{"formula": "ordered Sc₀.₅Al₀.₅N", "sg": "C2/m, no. 12", "xc": "hybrid DFT (HSE06)", "remark": "without LO-TO splitting", "highest zone-center phonon frequency [cm-1]": 729}
{"formula": "Nb₂MnRu", "sg": "Fm3̄m, no. 225", "xc": "DFT (PBEsol)", "remark": "without LO-TO splitting", "highest zone-center phonon frequency [cm-1]": 199}